crystal	space group	case	theory	remark	result
fluorite-type In2Pt	-	Sc atom occupying an In lattice site, 1 in 16	r²SCAN	-	lattice constant a 6.405 Å; mean dopant–neighbour distance over the 4 closest atoms 2.743 Å; ΔV/V (per-atom volumes) 0.080 %
Ta8V	I4/mmm	-	GGA-PBEsol	-	compression modulus 206 GPa
Ni9Hf2Y	C2/m	neutral vacancy on the Ni sublattice (site 2 of 3), 36-atom cell, from the pure elements	PET-OMat-S (machine-learned potential)	-	E_f 1.0 eV
LuLi2KSb2	C2/m	-	GGA-PBEsol	-	harmonic mean of the directional hole effective masses 0.356 m_0; modulus of rigidity (Hill average) 21.32 GPa; isotropic Young's modulus in the Voigt–Reuss–Hill (VRH) scheme 50.83 GPa; Poisson's ratio (Voigt–Reuss–Hill average) 0.192; longitudinal sound speed in the polycrystalline material 3.340 km s⁻¹; transverse sound velocity v_t of the polycrystalline aggregate 2.062 km s⁻¹
(110) Al5Ni surface	P4/mmm	5.9 Å film	r²SCAN	-	mean distance to the closest neighbouring atom 2.630 Å; film thickness (nucleus to nucleus) 4.112 Å; minimum atomic pair distance r_min 2.374 Å
Mg3S2Se	Cc	neutral Se on the Mg site (site 1 of 3), 48-atom cell	GGA-PBEsol	-	calculated widest DOS gap near the Fermi level E_F 1.466 eV; calculated occupied-unoccupied gap 1.466 eV
MgAg2Cu	Fm-3m	(110) surface, 6.7 Å film	rev-vdW-DF2	doubtful	mean density of states in a window of roughly ±0.2 eV centred on E_F 0.409 states/eV per atom
Co3Mn2Ge	P-3m1	-	DFT-LDA	-	mean density of states in a window of roughly ±0.4 eV centred on E_F 0.644 states/eV per atom; electron spin polarization in an energy window around E_F 45.93 %; largest atomic spin magnetic moment 2.822 Bohr magnetons
Zr7Hf2	P-62m	Ta atom occupying a Zr lattice site (11-fold site), 1 in 21	r²SCAN	-	substitution energy 0.6 eV
In3Ag13	Amm2	neutral In on the Ag site (site 4 of 7), 32-atom cell	HSE	-	mean density of states in a window of roughly ±0.4 eV centred on E_F 0.234 states/eV per atom
AgCsTeS3	P2_1/c	P atom occupying a S lattice site (site 3 of 3), 1 in 12	PBEsol+D3(BJ)	doubtful: it includes the strain energy of another functional's geometry	substitution energy 2.1 eV
Al2CrNb3C2	P3m1	Zn atom occupying an Al lattice site (15-fold site), 1 in 8	rMS-RPBEl	doubtful: it includes the strain energy of another functional's geometry	substitution energy 0.5 eV